First-principles data

Q: What does rev-vdW-DF2 give for a (001)-cut slab of GeO2 (about 9 Å thick, with S for the outermost O)?
A: The work function is 4.82 eV.

Task: estimate the r²SCAN result for the (100) surface of Hf3Ge2 [P4/mbm] (14.2 Å film).
Answer: work function 3.90 eV

Task: estimate the PBEsol result for a (11-20) slab of Ru2RhCo2 [R3m, #160] (6.5 Å film).
Answer: work function 4.56 eV

Measurements on ZrAl3 (phase not stated) find a work function of 3.31 eV (1400 K, approximate).
Task: estimate the LDA result for the (100) surface of D022 ZrAl3 [I4/mmm] (7.9 Å film).
Answer: work function 4.38 eV

Task: estimate the r²SCAN result for a (100) slab of YNi2B2C [I4/mmm, #139] (5.3 Å film).
Answer: work function 4.06 eV

Q: What does PBEsol give for a (11-20) slab of HfZr [P-6m2, #187] (9.7 Å film)?
A: The work function is 3.20 eV.

Task: estimate the r²SCAN result for a (100)-cut slab of CoNiCu (about 12 Å thick ({0001} on the underlying hexagonal axes)).
Answer: work function 5.31 eV

Task: estimate the PBEsol result for a (100) slab of orthorhombic PtGe (11.4 Å film).
Answer: work function 4.88 eV

Q: What does PBEsol give for a (010) slab of FeCoB2 [Pmc2_1, #26] (7.8 Å film)?
A: The work function is 4.78 eV.

Task: estimate the r2SCAN+D3(BJ) result for a two-dimensional (2D) nanosheet of PdNb2S6 [C2/m, #12] (1 layer).
Answer: work function 5.70 eV

Q: What does r²SCAN give for a (11-20) slab of NiFe [P-6m2, #187] (7.4 Å film)?
A: The work function is 4.12 eV.

Measurements on K (A2 (bcc), Im-3m) find a work function of 2.25 eV (photoelectric).
Q: What does PBEsol give for a (111) slab of K [Im-3m, #229] (12.1 Å film)?
A: The work function is 2.25 eV.

Task: estimate the PBEsol result for a (010) slab of orthorhombic WP2 (5.6 Å film).
Answer: work function 5.06 eV

Q: What does PBE+D3(BJ) give for a sheet of NbWS4 [Cm] (2 layers)?
A: The work function is 5.88 eV.

Task: estimate the PBE+D3(BJ) result for a two-dimensional (2D) nanosheet of PdTa2S3Se3 [Cm, #8] (1 layer) (remark: doubtful).
Answer: work function 5.45 eV

Q: What does PBEsol give for a (010) slab of CoNiGe2 [Pmn2_1, #31] (5.3 Å film)?
A: The work function is 4.74 eV.

Task: estimate the LDA result for a (100) slab of CrGeTe2 [Pnnm, #58] (6.8 Å film) (remark: doubtful).
Answer: work function 4.35 eV

Q: What does rev-vdW-DF2 give for a two-dimensional (2D) nanosheet of MoReS4 [Pm, #6] (1 layer)?
A: The work function is 4.69 eV.

Q: What does PBE give for a (101) slab of RuNiSi4 [P4/mmm, #123] (9.6 Å film)?
A: The work function is 4.97 eV.

Task: estimate the SCAN result for a neutral S vacancy (V_{S}) (5-fold site) in a sheet of SrBiS2F (20-atom cell).
Answer: work function 4.33 eV

Task: estimate the AM05 result for a (100) slab of Hf6CN5 [C2/m, #12] (13.5 Å film).
Answer: work function 1.97 eV

Q: What does LDA give for a (100) slab of C54 TiGe2 (8.7 Å film)?
A: The work function is 4.25 eV.

Q: What does PW91 give for a (110) slab of CaF2-type PtAl2 (10.5 Å film)?
A: The work function is 4.52 eV.

Q: What does PBEsol give for a (001) slab of FeTaO4 [P2_1/c, #14] (7.6 Å film) (remark: not the ground state; doubtful)?
A: The work function is 5.57 eV.

Q: What does LDA give for a (001) slab of Ta3Ge4Si2 [C2, #5] (13.4 Å film)?
A: The work function is 4.59 eV.

Q: What does PBEsol give for a neutral Bi-on-Te antisite (next to 3 Ge) in a sheet of GeBi2Te4 (under +1% of biaxial strain in its plane, 28-atom cell) (remark: doubtful)?
A: The work function is 4.81 eV.

Task: estimate the optB88-vdW result for a (110) slab of CsCl-type FeRh (8.5 Å film).
Answer: work function 4.77 eV

Q: What does r2SCAN+SOC give for the (100) surface of SnGe [Fmmm] (11.0 Å film)?
A: The work function is 4.23 eV.

Task: estimate the r²SCAN result for a (001) slab of Ag2In5 [C2/m, #12] (14.2 Å film).
Answer: work function 4.06 eV

Task: estimate the revPBE result for a two-dimensional (2D) nanosheet of TaMoS4 [Cm, #8] (2 layers).
Answer: work function 5.87 eV

Task: estimate the r²SCAN result for a (001) slab of VNbSe4 [P2_1/c, #14] (8.6 Å film) (remark: doubtful).
Answer: work function 5.15 eV

Task: estimate the LDA result for a (010) slab of Nb2AsP [Imm2, #44] (6.8 Å film).
Answer: work function 4.64 eV